DFT results

| Compound | Symmetry | Theory | Result |
|---|---|---|---|
| Bi2 K2 Pd1 | No. 63 | DFT-PBE | ΔHf -0.39 eV atom⁻¹ |
| Cs1 Np1 O4 | No. 63 | DFT-PBE | ΔHf -2.46 eV atom⁻¹ |
| Ge1 Ho1 Pt2 | No. 62 | DFT-PBE | bulk modulus B 138 GPa |
| Mg1 Ni1 Sn1 | No. 136 | DFT (r2SCAN) | volume per atom 18.1 Å^3/atom |
| Co4 Li1 Mg1 Y4 | No. 127 | DFT (r2SCAN) | magnetization M 0.00 μB per atom |
| Co5 Fe2 Ti1 | No. 123 | DFT (r2SCAN) | magnetization M 1.75 μB per atom |
| Cs2RbGdI6 | P31c | DFT-PBE | ΔHf -1.53 eV atom⁻¹ |
| Mg1 O6 Po1 Sr2 | No. 14 | DD-r2SCANH with spin-orbit coupling | computed band gap 3.85 eV |
| Rh2 Sc1 Zn5 | No. 166 | DFT (r2SCAN) | ΔHf -0.36 eV atom⁻¹ |
| Mg2SbN3 | Cm | DFT (r2SCAN) | volume per atom 13.8 Å^3/atom |
| Ta3Re2Ge3C | P63/mcm | DFT (r2SCAN) | ρ 14.78 g/cm3; energy above the lowest-energy combination of other phases 202 meV per atom; cohesive energy per atom 6.64 eV atom⁻¹; density of states at the Fermi energy 0.59 per eV per atom |
| N2 Nd1 Ta1 | No. 194 | DFT-PBE | ρ 11.17 g/cm3; energy above the lowest-energy combination of other phases 81 meV per atom; density of states at the Fermi energy 0.15 per eV per atom |
| Ca2 O8 Pt3 | No. 12 | r2SCAN+U+rVV10 | ρ 7.83 g/cm3 |
| magnesium indium selenide | No. 166 | hybrid DFT (HSE06) | computed Eg^dir 1.28 eV |
| B6 Lu1 Ti2 | No. 191 | DFT (r2SCAN) | ρ 6.66 g/cm3; energy above the lowest-energy combination of other phases 10 meV per atom; cohesive energy per atom 6.64 eV atom⁻¹; density of states at the Fermi energy 0.17 per eV per atom |
| Co2BiTe | P-6m2 | PBE with spin-orbit coupling, self-consistent | self-consistent PBE magnetocrystalline anisotropy constant K 5.42 MJ/m³; MAE per magnetic atom (PBE, self-consistent) 1.310 meV |